DFT results

Crystal; Symmetry; Functional; Formation energy [eV/atom]
barium nitride hydride; R-3m, No. 166; PET-OMAD-S (machine-learned potential); -0.56